Computed values

mBEEF gives monoclinic In8P2SnAs5 [P2] (far configuration) a theoretical occupied-unoccupied gap of 0.000 eV.
HISS gives Si substituting for P (site 3 of 3) in Al3NP2 [P-4m2] (1 in 16) a theoretical occupied-unoccupied gap of 0.000 eV and a maximum spin magnetic moment on a single atom of 0.322 Bohr magnetons.
DFT-HSE06 predicts that Cd substituting for Ga (site 1 of 3) in Sc2In3Ga3N8 [P3m1] (1 in 12) (remark: doubtful: a missing or small moment may come from starting with too little spin, or none) has a theoretical occupied-unoccupied gap of 0.000 eV.
DFT-r2SCAN predicts that a neutral Mg interstitial in MgNi2O5 [C2221] (32-atom cell) (remark: doubtful: the moment doesn't fit the electron count, so bands are partly filled on this k-mesh) has a theoretical occupied-unoccupied gap of 0.000 eV.
DD-RSH-CAM predicts that iron on the magnesium site in pseudobrookite magnesium dititanate (substituted fraction x = 1/6) has a theoretical occupied-unoccupied gap of 3.324 eV, a total spin magnetic moment of the cell of 4 Bohr magnetons and a maximum spin magnetic moment on a single atom of 3.756 Bohr magnetons.
DFT (LDA) gives silicon on the arsenic site (site 1 of 3) in monoclinic AgGe2As3 [Cc] (substituted fraction x = 1/18) a theoretical occupied-unoccupied gap of 0.000 eV.
DFT-HSE06 predicts that Hg substituting for Ga (site 4 of 5) in Ga5Al3As4Sb4 [Cm] (20% Hg) has a theoretical occupied-unoccupied gap of 0.000 eV.
DFT-HSE06 predicts that a neutral vacancy on the oxygen sublattice (site 2 of 2) in rhombohedral magnesium aluminum bismuth oxide (Mg2AlBiO6) [R3] (calculated in a cell of 40 atoms) has a theoretical occupied-unoccupied gap of 2.110 eV.
DFT-PBEsol gives orthorhombic lanthanum bismuth telluride (LaBiTe) [Pnma] a theoretical occupied-unoccupied gap of 0.040 eV.
HSE06+D3(BJ) gives nitrogen on the sulfur site (site 4 of 5) in monoclinic ordered W0.75Mo0.25S1.25Te0.75 [Pm] (substituted fraction x = 1/10) a theoretical occupied-unoccupied gap of 0.000 eV.
DFT-HSE06 predicts that a neutral vacancy on the carbon sublattice in monoclinic SnSi10C [Pm] (calculated in a cell of 48 atoms) has a theoretical occupied-unoccupied gap of 0.091 eV and a maximum spin magnetic moment on a single atom of 0.001 Bohr magnetons.
BLYP predicts that lead on the aluminum site (site 4 of 6) in rhombohedral ordered Ga0.25Al0.75As [R3m] (substituted fraction x = 1/18) has a theoretical occupied-unoccupied gap of 0.000 eV.